Computed values

At the DFT-r2SCAN level, Ca3Pd6Bi5 (Immm) shows a theoretical band gap E_g of 0.00 eV.

According to r²SCAN+rVV10, CrPSe2S2 (C2/m) has a zz component of the Cr electric-field-gradient tensor in its principal axis system of -2.87 ×10²¹ V/m², an EFG asymmetry (Cr) of 0.17, an unsigned quadrupole coupling constant (QCC) of Cr of 10.4 MHz, a highest-frequency Cr NQR line of 5.23 MHz, a zz component of the P electric-field-gradient tensor in its principal axis system of 2.11 ×10²¹ V/m² and an EFG asymmetry (P) of 0.77.

At the r²SCAN+rVV10 level, Ba4AsPO (Cmcm) shows a zz component of the As electric-field-gradient tensor in its principal axis system of -6.82 ×10²¹ V/m², an EFG asymmetry (As) of 0.16, an unsigned quadrupole coupling constant (QCC) of As of 51.3 MHz, a highest-frequency As NQR line of 25.8 MHz, a zz component of the P electric-field-gradient tensor in its principal axis system of -3.00 ×10²¹ V/m² and an EFG asymmetry (P) of 0.16.

According to DFT-r2SCAN, La2Ni4CuGe3 (P-4m2) has an unsigned quadrupole coupling constant (QCC) of Cu of 20.5 MHz and a highest-frequency Cu NQR line of 10.3 MHz.

At the DFT-r2SCAN level, NiAs-type CrSb (P63/mmc) shows an electronic density of states N(E_F) with SO coupling of 0.39 per eV per atom.

According to r²SCAN+U, Co2(PO4)(OH) (Pnnm) has a zz component of the H electric-field-gradient tensor in its principal axis system of 4.30 ×10²¹ V/m², an EFG asymmetry (H) of 0.02, an unsigned quadrupole coupling constant (QCC) of H of 0.297 MHz, a highest-frequency H NQR line of 0.224 MHz, a zz component of the P electric-field-gradient tensor in its principal axis system of 0.94 ×10²¹ V/m² and an EFG asymmetry (P) of 0.01.

At the r²SCAN+U level, monoclinic WO2 shows a W–O nearest-neighbor distance of 1.99 Å.

At the r²SCAN+rVV10 level, trigonal NiAu2Sb6 (P-31m) shows a hyperbolic spectral bandwidth Δ(ħω) of 0.00 eV and an absorptive part ε_2 of the interband dielectric function averaged from 800 to 2500 nm of 63.

According to r²SCAN+rVV10, monoclinic C2H4O6P2Sn2 (P21/c) has a zz component of the Sn electric-field-gradient tensor in its principal axis system of -24.9 ×10²¹ V/m², an EFG asymmetry (Sn) of 0.20, a zz component of the C electric-field-gradient tensor in its principal axis system of 0.90 ×10²¹ V/m², an EFG asymmetry (C) of 0.40, a zz component of the P electric-field-gradient tensor in its principal axis system of -2.61 ×10²¹ V/m² and an EFG asymmetry (P) of 0.23.

At the r²SCAN+rVV10 level, cubic La3MgO (Pm-3m) shows a La–O nearest-neighbor distance of 2.55 Å and a La–Mg nearest-neighbor distance of 3.61 Å.

At the r²SCAN+rVV10 level, monoclinic C10H22MgO2 (C2/c) shows a modulus of elasticity in shear of 6.0 GPa, a tensile modulus of 15.7 GPa, a Poisson ratio of 0.30, a D_calc of 1.16 g/cm³, a hydrostatic bulk modulus of 12.2 GPa and a universal elastic anisotropy (A_U) of 2.5.

At the DFT-r2SCAN level, hexagonal CaMn2Al9 (P6/mmm) shows a zz component of the Ca electric-field-gradient tensor in its principal axis system of 2.89 ×10²¹ V/m², an EFG asymmetry (Ca) of 0.03, an unsigned quadrupole coupling constant (QCC) of Ca of 2.85 MHz, a highest-frequency Ca NQR line of 0.611 MHz, a zz component of the Mn electric-field-gradient tensor in its principal axis system of 1.71 ×10²¹ V/m² and an EFG asymmetry (Mn) of 0.20.

At the DFT-r2SCAN level, tetragonal WPt6Au (P4/mmm) shows a distance between nearest platinum atoms of 2.72 Å, a W–Pt nearest-neighbor distance of 2.72 Å and a Pt–Au nearest-neighbor distance of 2.81 Å.

At the DFT-r2SCAN level, monoclinic RbNaMgO2 (C2/c) shows a Mg–O nearest-neighbor distance of 1.98 Å, a Na–O nearest-neighbor distance of 2.29 Å and a Rb–Na nearest-neighbor distance of 2.94 Å.

At the DFT-r2SCAN level, monoclinic La2CdCl8 (C2/m) shows a r²SCAN energy gap without spin-orbit interaction of 4.25 eV.

At the DFT-r2SCAN level, Ta6RuRh (I4/mmm) shows a N_5d(E_F) of Ta in states/(eV·Ta atom) of 0.44, a N_4d(E_F) of Ru in states/(eV·Ru atom) of 0.42 and a N_4d(E_F) of Rh in states/(eV·Rh atom) of 0.64.

At the r²SCAN+rVV10 level, triclinic C28H24N2S2 (P-1) shows a zz component of the N electric-field-gradient tensor in its principal axis system of -9.97 ×10²¹ V/m², an EFG asymmetry (N) of 0.12, an unsigned quadrupole coupling constant (QCC) of N of 4.93 MHz, a highest-frequency N NQR line of 3.84 MHz, a zz component of the S electric-field-gradient tensor in its principal axis system of -23.2 ×10²¹ V/m² and an EFG asymmetry (S) of 0.80.

According to r²SCAN+rVV10, tetragonal In3SbSe2 (I4/mmm) has a zz component of the Sb electric-field-gradient tensor in its principal axis system of 11.1 ×10²¹ V/m², an EFG asymmetry (Sb) of 0.00, an unsigned quadrupole coupling constant (QCC) of Sb of 146 MHz, a highest-frequency Sb NQR line of 43.9 MHz, a zz component of the Se electric-field-gradient tensor in its principal axis system of 1.91 ×10²¹ V/m² and an EFG asymmetry (Se) of 0.00.

At the DFT-r2SCAN level, monoclinic Sc3Pd2Si4 (C2/m) shows an average Bader volume of Sc of 11.2 Å^3, an average Bader volume of Pd of 20.3 Å^3 and an average Bader volume of Si of 19.2 Å^3.

At the DFT-r2SCAN level, monoclinic MgPd4Sb (C2/m) shows an electronic density of states N(E_F) with SO coupling of 0.44 per eV per atom.

According to r²SCAN+rVV10, monoclinic Tl3Y2USe6 (C2/m) has a maximum integrated spin magnetization within an atomic sphere of 2.64 Bohr magnetons.

At the r²SCAN+rVV10 level, trigonal Sr3TeS2 (P-3m1) shows an effective mass of electrons of 0.40 mₑ.

At the DFT-r2SCAN level, tetragonal KNaNdTaO5 (P4/nmm) shows an average Bader volume of K of 20.1 Å^3, an average Bader volume of Na of 8.1 Å^3, an average Bader volume of Nd of 16.1 Å^3, an average Bader volume of Ta of 10.5 Å^3 and an average Bader volume of O of 16.2 Å^3.

At the DFT-r2SCAN level, pyrite-type RuO2 shows a N_4d(E_F) of Ru in states/(eV·Ru atom) of 0.84 and a N_2p(E_F) of O in states/(eV·O atom) of 0.18.